- Pd(SeO3)2 [P2_1/c, no. 14]: HSE06 high-frequency dielectric constant ε_∞ 4.85, index of refraction 2.20, optical anisotropy Δn 0.260, reflectivity below the band gap 0.141, electronic polarizability α_e 17.4 Å³ per formula unit
- SrPt5 [P6/mmm, no. 191]: r2SCAN temperature coefficient of resistance (TCR) at 300 K 0.35 % per K, resistivity ρ at T = 77 K 3.6 μΩ-cm, 300 K resistivity of a 8 nm line along the most conductive of the three axes 20 μΩ-cm, current-weighted carrier mean free path ℓ (300 K) 8.1 nm, Drude relaxation time at 300 K 12 fs, electronic thermal conductivity κ_e at 300 K estimated using the Wiedemann-Franz law 42 W/mK
- In2AlN3 [Cmc2_1, no. 36]: r2SCAN + spin-orbit coupling undoped Seebeck coefficient α at 900 K (scattering rate ∝ DOS) -711 uV/K
- NaSr2AlP3 [C2/m, no. 12], at 600 K: r2SCAN lattice thermal conductivity 0.74 W/mK, isotopically pure lattice thermal conductivity 0.74 W/mK, polycrystalline lattice thermal conductivity (100 nm grain size) 0.67 W/mK, phonon thermal diffusivity D_ph 0.44 mm²/s, ρc_v 1.69 MJ/(m³ K), C_v-weighted anharmonic phonon linewidth as % of frequency 8.0
- Sr7Hf(BO3)6 [R-3], at 300 K: r2SCAN phonon thermal conductivity along the a axis 1.0 W/mK, κ_L along b 1.0 W/mK, κ_L,c 1.2 W/mK
- sillenite-type Bi12GeO20, Bi 4f7/2 core-level photoemission: HSE06 E_B referred to the valence-band maximum (VBM) 155.30 eV
- CsCl-type ScAu: r2SCAN (remark: has imaginary modes) most imaginary phonon frequency -19 cm-1, maximum phonon wavenumber 253 cm-1
- CaPdPb [P-62m, no. 189]: PBEsol + spin-orbit coupling electron–phonon mass-enhancement parameter λ 0.32, relative contribution of the three lowest phonon branches to λ 32 %, superconducting critical temperature T_c 0.00 K, T_c (anisotropic) 0.00 K, phonon-enhanced Sommerfeld coefficient 3.6 mJ/(K² mol of formula units), spin-summed density of states at the Fermi energy 0.39 per eV per atom